Simulation summary

Q: What does r2SCAN molecular dynamics give for the recoil ejection of SiF from the surface of (110)-oriented Si slab terminated with one H per top atom and then given 4.8 F-for-H substitutions per nm² (T = 0 K, supercell area 1.25 nm², one trajectory following a 9.502 eV outward normal recoil of the whole SiF species, with its Si atom 1.29 Å deeper than the topmost atom and 3 Si–Si bonds to the surface)?
A: The magnetic moment summed over the atomic spheres of the SiF at 8.55 fs is 0.00 μB, the magnetic moment summed over the atomic spheres of the SiF at 17.49 fs is 0.00 μB, the magnetic moment summed over the atomic spheres of the SiF at 27.99 fs is 0.00 μB, the magnetic moment summed over the atomic spheres of the SiF at 41.49 fs is 0.15 μB, the magnetic moment summed over the atomic spheres of the SiF at 56.49 fs is 0.07 μB and the magnetic moment summed over the atomic spheres of the SiF at 75.99 fs is 0.08 μB.